Task: estimate the harmonic transition-state theory on RPBE//rev-vdW-DF2 result for OCHCH2CO* + O* → OCCH2CO* + OH* on Ir(100).
Answer: log10 of the forward rate constant in s⁻¹ (200 °C, per site at unit coverages) 5.5, log10 of the forward rate constant in s⁻¹ (300 °C, per site at unit coverages) 6.7, log10 of the forward rate constant in s⁻¹ (400 °C, per site at unit coverages) 7.5 and log10 of the backward rate constant in s⁻¹ (300 °C, per site at unit coverages) 1.5

Q: What does harmonic transition-state theory on RPBE//rev-vdW-DF2 give for the loss of one O atom from adsorbed N2O to the Mo(110) surface, leaving N2* and O*, at a N(CH3)2 precoverage of 4.5 per nm² (A = 1.12 nm²) (remark: an adsorbed state may be short-lived; it may split as it lands; the barrier may be far too high, as the path may not begin at the reactant's lowest pose; the barrier may be far too high, as the top wasn't joined to the reactant; no saddle, as the path falls straight to the products)?
A: The log10 of the forward rate constant in s⁻¹ (200 °C) is 8.0, the log10 of the forward rate constant in s⁻¹ (300 °C) is 8.8 and the log10 of the forward rate constant in s⁻¹ (400 °C) is 9.4.

Task: estimate the harmonic transition-state theory on RPBE//rev-vdW-DF2 result for scission of surface-bound Ru(CH3)(CO)2 into surface-bound Ru(CO)2 and CH3 on Ru(0001) (remark: a ligand is bound by another atom than usual).
Answer: log10 of the forward rate constant in s⁻¹ (200 °C) 5.7, log10 of the forward rate constant in s⁻¹ (300 °C) 6.7, log10 of the forward rate constant in s⁻¹ (400 °C) 7.5 and log10 of the backward rate constant in s⁻¹ (300 °C, per site at unit coverages) 6.4

Task: estimate the harmonic transition-state theory on optB88-vdW//rev-vdW-DF2 result for the reaction Rh(acac)(cod)* → Rh(acac)* + cod* on Rh(111) precovered with 5.7 CO per nm² (1.57 nm² cell, acac: acetylacetonate, cod: 1,5-cyclooctadiene) (remark: the same calculation in rev-vdW-DF2 missed its lab check on clean surfaces' barriers; only an estimate, as no saddle converged; may be too fast, as any rise to the separated fragments isn't counted).
Answer: log10 of the forward rate constant in s⁻¹ (200 °C) -11.7, log10 of the forward rate constant in s⁻¹ (300 °C) -7.2, log10 of the forward rate constant in s⁻¹ (400 °C) -3.9 and log10 of the reaction probability per collision from the gas (300 °C, if the layer doesn't block it) -0.3

Q: What does harmonic transition-state theory on optB88-vdW//rev-vdW-DF2 give for the reaction Al(C2H5)3Cl* + NiCl* → Al(C2H5)2Cl* + Ni(C2H5)Cl* on the Al-terminated NiAl(100) surface (remark: the same calculation in rev-vdW-DF2 missed its lab check on barriers; the saddle is only one stage's, and another may be higher; DFT didn't follow the whole path)?
A: The log10 of the forward rate constant in s⁻¹ (200 °C, per site at unit coverages) is 5.9, the log10 of the forward rate constant in s⁻¹ (300 °C, per site at unit coverages) is 7.0, the log10 of the forward rate constant in s⁻¹ (400 °C, per site at unit coverages) is 7.8 and the log10 of the backward rate constant in s⁻¹ (300 °C, per site at unit coverages) is 1.6.

Q: What does harmonic transition-state theory on RPBE//rev-vdW-DF2 give for the elementary step AlClI* → AlCl* + I* on the Al/Cu-terminated θ-CuAl2(101) surface?
A: The log10 of the forward rate constant in s⁻¹ (200 °C) is 9.3, the log10 of the forward rate constant in s⁻¹ (300 °C) is 9.9, the log10 of the forward rate constant in s⁻¹ (400 °C) is 10.3 and the log10 of the backward rate constant in s⁻¹ (300 °C, per site at unit coverages) is 7.3.

Task: estimate the harmonic transition-state theory on r2SCAN+rVV10//rev-vdW-DF2 result for the reaction CH3Cl* → CH3* + Cl* on Cu(111) (remark: the same calculation in rev-vdW-DF2 missed its lab check on barriers).
Answer: log10 of the forward rate constant in s⁻¹ (200 °C) 8.2, log10 of the forward rate constant in s⁻¹ (300 °C) 9.2, log10 of the forward rate constant in s⁻¹ (400 °C) 9.9, log10 of the backward rate constant in s⁻¹ (300 °C, per site at unit coverages) -1.0 and log10 of the reaction probability per collision from the gas (300 °C) -1.7

Task: estimate the harmonic transition-state theory on RPBE//rev-vdW-DF2 result for Al-to-Ru ligand transfer on Al/Ru-terminated RuAl(110) (Al(CH3CH(CH2)CH3)3Cl* + RuCl(CO)3* → Al(CH3CH(CH2)CH3)2Cl* + Ru(CH3CH(CH2)CH3)Cl(CO)3*) (remark: a much lower path may exist).
Answer: log10 of the forward rate constant in s⁻¹ (200 °C, per site at unit coverages) -4.0, log10 of the forward rate constant in s⁻¹ (300 °C, per site at unit coverages) -0.8 and log10 of the forward rate constant in s⁻¹ (400 °C, per site at unit coverages) 1.4

Q: What does harmonic transition-state theory on RPBE//rev-vdW-DF2 give for the reaction SiICH2CHCH2* → CH2CHCH2* + SiI* on Ni/Si-terminated NiSi(010) (axes b < a < c) (remark: the saddle has no imaginary mode on a rigid slab; the barrier may be too low, as DFT didn't follow the whole path)?
A: The log10 of the forward rate constant in s⁻¹ (200 °C) is 4.4, the log10 of the forward rate constant in s⁻¹ (300 °C) is 5.9, the log10 of the forward rate constant in s⁻¹ (400 °C) is 7.0 and the log10 of the backward rate constant in s⁻¹ (300 °C, per site at unit coverages) is 4.1.

Q: What does harmonic transition-state theory on optB88-vdW//rev-vdW-DF2 give for the reaction AlCl4* → AlCl3* + Cl* on Al-terminated D023-ZrAl3(110) (remark: the same calculation in rev-vdW-DF2 missed its lab check on barriers; no saddle was found on the path)?
A: The log10 of the forward rate constant in s⁻¹ (200 °C) is 13.0, the log10 of the forward rate constant in s⁻¹ (300 °C) is 13.1, the log10 of the forward rate constant in s⁻¹ (400 °C) is 13.1 and the log10 of the backward rate constant in s⁻¹ (300 °C, per site at unit coverages) is 9.0.

Q: What does harmonic transition-state theory on RPBE//rev-vdW-DF2 give for the reaction MoBr3* → MoBr2* + Br* on Mo/Si-terminated tetragonal MoSi2(110) (remark: no saddle, and the path may rise further)?
A: The log10 of the forward rate constant in s⁻¹ (200 °C) is 11.9, the log10 of the forward rate constant in s⁻¹ (300 °C) is 12.0, the log10 of the forward rate constant in s⁻¹ (400 °C) is 12.1 and the log10 of the backward rate constant in s⁻¹ (300 °C, per site at unit coverages) is 12.2.